Pd6Ga2O9 in No. 22 | DFT (r2SCAN) | theoretical density 7.17 g/cc | ΔE vs. competing phases 106 meV/atom | cohesion energy 4.19 eV/atom
BaSr3Sc2Ga2O10 in No. 40 | DFT (r2SCAN) | theoretical density 4.73 g/cc | ΔE vs. competing phases 25 meV/atom | cohesion energy 5.80 eV/atom
Sc4O4Se3 in No. 38 | DFT (r2SCAN) | theoretical density 4.75 g/cc | ΔE vs. competing phases 49 meV/atom | cohesion energy 6.07 eV/atom
HfTi2GeO8 in No. 5 | DFT (r2SCAN) | theoretical density 6.48 g/cc | ΔE vs. competing phases 52 meV/atom | cohesion energy 6.55 eV/atom
Li3ScTiV3Co5Ge5 in No. 44 | r2SCAN+rVV10 | theoretical density 6.29 g/cc | ΔE vs. competing phases 137 meV/atom | cohesion energy 4.44 eV/atom | DOS at the Fermi level 0.10 per eV per atom
MgAs2Te2Se2 in No. 166 | r2SCAN+rVV10 | theoretical density 5.53 g/cc | cohesion energy 3.03 eV/atom
ZnGeAs2 in Pmc21 | r2SCAN+rVV10 | theoretical density 5.37 g/cc | ΔE vs. competing phases 26 meV/atom | cohesion energy 3.16 eV/atom; vs expt.: ZnGeAs2 (chalcopyrite, I-42d): density = 5.32 g/cm³
CdAl3As3Se in No. 160 | DFT (r2SCAN) | theoretical density 4.29 g/cc | ΔE vs. competing phases 62 meV/atom | cohesion energy 3.47 eV/atom
Zn4Si in No. 164, no spin | DFT (r2SCAN) | theoretical density 6.66 g/cc | cohesion energy 1.97 eV/atom | DOS at the Fermi level 0.266 per eV per atom
NbRe2B in No. 63 | DFT (r2SCAN) | theoretical density 15.08 g/cc | ΔE vs. competing phases 22 meV/atom | cohesion energy 7.36 eV/atom | DOS at the Fermi level 0.25 per eV per atom
Be6SiO8 in I-42m | DFT (r2SCAN) | theoretical density 3.08 g/cc | ΔE vs. competing phases 68 meV/atom | cohesion energy 6.27 eV/atom
CdAlSbTe in No. 160 | r2SCAN+rVV10 | theoretical density 5.11 g/cc | ΔE vs. competing phases 15 meV/atom | cohesion energy 2.96 eV/atom
MgTi6N8 in No. 225 | DFT (r2SCAN) | theoretical density 4.80 g/cc | ΔE vs. competing phases 111 meV/atom | cohesion energy 6.17 eV/atom | DOS at the Fermi level 0.16 per eV per atom
gamma′-V2O5 | r2SCAN+rVV10 | theoretical density 3.29 g/cc | ΔE vs. competing phases 28 meV/atom | cohesion energy 5.92 eV/atom; vs expt.: V2O5 (Pmmn): cohesive energy = 5.56 eV per atom; V2O5 (shcherbinaite, Pmmn): density = 3.36 g/cm³ (synthetic)
Ag2BeSnS4 in I-4 | DFT (r2SCAN) | theoretical density 4.62 g/cc | ΔE vs. competing phases 2 meV/atom | cohesion energy 3.62 eV/atom
Nb2IrAl3 in No. 194 | DFT (PBEsol) | theoretical density 8.32 g/cc | ΔE vs. competing phases -34 meV/atom | DOS at the Fermi level 0.53 per eV per atom
Be2Sn2AsP3 in C2 | DFT (r2SCAN) | theoretical density 4.29 g/cc | ΔE vs. competing phases 6 meV/atom | cohesion energy 3.67 eV/atom
Pb5Te4I in I4/m | DFT (r2SCAN) | theoretical density 7.72 g/cc | ΔE vs. competing phases 85 meV/atom | cohesion energy 2.88 eV/atom | DOS at the Fermi level 0.54 per eV per atom
Sr6YAl(BO3)6 in No. 148 | DFT (r2SCAN) | theoretical density 4.25 g/cc | ΔE vs. competing phases -20 meV/atom | cohesion energy 6.49 eV/atom
Mg6Si4C4O7 in No. 164 | DFT (r2SCAN) | theoretical density 3.41 g/cc | ΔE vs. competing phases 39 meV/atom | cohesion energy 5.77 eV/atom
Rh3SnGe2 in P-62m, no spin | DFT (r2SCAN) | theoretical density 9.25 g/cc | cohesion energy 5.04 eV/atom | DOS at the Fermi level 0.335 per eV per atom
Li2SnSe2Cl2 in No. 166 | DFT (r2SCAN) | theoretical density 3.32 g/cc | ΔE vs. competing phases 79 meV/atom | cohesion energy 3.30 eV/atom
Hf4Ta3Mo4Os in No. 123 | DFT (r2SCAN) | theoretical density 14.30 g/cc | ΔE vs. competing phases 104 meV/atom | cohesion energy 6.81 eV/atom | DOS at the Fermi level 1.12 per eV per atom
GeSb2Te4 in No. 12 | r2SCAN+rVV10 | theoretical density 6.19 g/cc | ΔE vs. competing phases 6 meV/atom | cohesion energy 2.92 eV/atom; vs expt.: GeSb2Te4 (stable, layered, R-3m): density = 6.467 g/cm³ (calculated from lattice parameters)
Sc2Sb in No. 129 | DFT (r2SCAN) | theoretical density 5.04 g/cc | ΔE vs. competing phases -31 meV/atom | cohesion energy 4.43 eV/atom | DOS at the Fermi level 0.62 per eV per atom
As4S4 in C2/c | r2SCAN+rVV10 | theoretical density 3.54 g/cc | ΔE vs. competing phases -8 meV/atom | cohesion energy 3.23 eV/atom; vs expt.: As4S4 (realgar, P21/c): density = 3.48 g/cm³ (specific gravity)
Ag2TiO3 in C2/c | r2SCAN+U | theoretical density 6.41 g/cc | ΔE vs. competing phases 13 meV/atom
HgMo3Se6 in No. 12 | r2SCAN+rVV10 | theoretical density 7.09 g/cc | ΔE vs. competing phases 26 meV/atom | cohesion energy 4.15 eV/atom
YHf2N in No. 194 | DFT (r2SCAN) | theoretical density 9.95 g/cc | ΔE vs. competing phases 195 meV/atom | cohesion energy 6.24 eV/atom | DOS at the Fermi level 0.75 per eV per atom
Pb4Ti3GeO12 in No. 107 | DFT (r2SCAN) | theoretical density 7.78 g/cc | ΔE vs. competing phases 26 meV/atom | cohesion energy 5.46 eV/atom
La2Lu6Ga in No. 139 | DFT (r2SCAN) | theoretical density 8.82 g/cc | ΔE vs. competing phases 83 meV/atom | cohesion energy 4.16 eV/atom | DOS at the Fermi level 0.81 per eV per atom
Sr2TiO3 in No. 71 | DFT (r2SCAN) | theoretical density 4.91 g/cc | ΔE vs. competing phases 23 meV/atom | cohesion energy 5.73 eV/atom | DOS at the Fermi level 0.13 per eV per atom